DFT results

Task: estimate the r2SCAN with hybrid band edges result for a-HfO2/1L-MoTe2 (remark: a learned potential made the glass; this method failed its lab check).
Answer: conduction band discontinuity ΔEc (positive if higher in HfO2) 1.716 eV and valence band discontinuity ΔEv (positive if higher in MoTe2) 3.143 eV

Q: What does r2SCAN with HSE06 band edges give for Zr3In on GaP(001) (remark: this method failed its lab check)?
A: The n-type barrier height is 1.03 eV and the p-type barrier height is 1.21 eV.